Computed values

- ordered Hf0.5Zr0.5Al2 (space group F-43m), tungsten substituting for zirconium (WZr), sublattice concentration 1/4: rMGGAC near-Fermi-level density of states (DOS, window half-width ≈ 0.4 eV) 0.381 states/eV per atom
- Ga5AlNP5 (space group Pm), neutral nitrogen-on-phosphorus antisite defect (NP) (site 2 of 5), pure-element reservoirs, 24-atom supercell: SevenNet-l3i5 (machine-learned potential) ΔE_f 0.64 eV
- La3Cu (space group Imm2), (1 0 0) slab, 9.0 Å thick: WC near-Fermi-level density of states (DOS, window half-width ≈ 0.2 eV) 1.327 states/eV per atom
- lead titanium oxide (PbTiO3) (space group P2_1/m): DD-RSH-CAM calculated largest spacing between adjacent energy levels near the Fermi level 4.772 eV, calculated energy gap between occupied and unoccupied states 4.772 eV